Calculations on BaFe<sub>10</sub>Ge<sub>5</sub> [P4/m] with a learned potential, on slabs that it relaxed and DFT didn't yield an average surface energy of the equilibrium crystal shape from slabs relaxed with a machine-learned potential rather than DFT of 1.56 J/m2, an area fraction of the dominant facet family in the Wulff shape (MLIP-relaxed slabs, no DFT relaxation) of 30 %, a flatness of the Wulff construction from slabs optimized with a machine-learned interatomic potential and not with DFT of 1, an elongation of the equilibrium crystal shape from slabs relaxed with a machine-learned potential rather than DFT of 1.09 and a Wulff shape sphericity (MLIP-relaxed slabs, no DFT relaxation) of 0.95.

With derived from HSE06, and from the study of a defect (r²SCAN, against HSE06's band edges), we obtain for Sn incorporated on the Sb sublattice in CsSbSe<sub>2</sub> [P2<sub>1</sub>/c] a ΔE between dopant acceptor level E<sub>A</sub> and nearest band edge of 1.02 eV.

Calculations on Ra<sub>2</sub>P [R-3m] with r²SCAN+D4 yield a mean atomic volume of 55 Å³/atom.

With DFT-r2SCAN, we obtain for K<sub>3</sub>IrO<sub>5</sub> [Immm] a mean atomic volume of 16 Å³/atom.